Calculated properties

Sc5Co4Sn (space group P4/mmm), (110) surface, 4.3 Å film by HSE12s => calculated bandgap energy 0.00 eV
monoclinic Rh2AsSb(001) surface (space group P2_1/c, no. 14), 14.4 Å thick by hybrid DFT (HSE06) => calculated bandgap energy 0.00 eV
rhombohedral HfTi2C2(11-20) surface (space group R-3m, no. 166), 7.9 Å thick by r2SCAN+SOC => calculated bandgap energy 0.00 eV
tetragonal BaCuSF(100) surface (space group P4/nmm, no. 129), 4.0 Å thick by DFT-PBEsol => calculated bandgap energy 1.04 eV; vs measured: BaCuSF (P4/nmm): band gap = 3.2 eV (298 K, bulk sample, undoped)
tetragonal Rh4Ni(110) surface (space group I4/m, no. 87), 12.5 Å thick by hybrid DFT (HSE06) => calculated bandgap energy 0.00 eV
monoclinic Hf5Zr2N2 (space group C2/m, no. 12) by hybrid DFT (HSE06) => calculated bandgap energy 0.00 eV
SrInP, (100) thin film, ~7 Å thick, indexed on the ordered crystal's axes, outermost Sr replaced by Ca by hybrid DFT (HSE06) => calculated bandgap energy 0.00 eV
orthorhombic Cd4HgSeTe4(010) surface (space group Imm2, no. 44), 11.4 Å thick by hybrid DFT (HSE06) => calculated bandgap energy 1.52 eV